{"compound": "Ba4SbAsI2", "space_group": "P2/m", "method": "r2SCAN+rVV10", "electrons per atom (filled shells, As 4s)": 1.8, "band centre from the valence band top (filled shells, As 4s) [eV]": -8.51, "electrons per atom (filled shells, As 4p)": 5.0, "band centre from the valence band top (filled shells, As 4p) [eV]": -0.55, "electrons per atom (filled shells, I 5p)": 5.7, "band centre from the valence band top (filled shells, I 5p) [eV]": -3.76}